First-principles data

Q: What does DFT-PBE give for the (11-20) AgCuZn3 surface (P3m1, no. 156) (d_slab = 4.2 Å)?
A: The WF is 4.0 eV.

Q: What does DFT (LDA) give for the (11-20) Si3C surface (R3m, no. 160) (d_slab = 6.6 Å)?
A: The WF is 4.9 eV.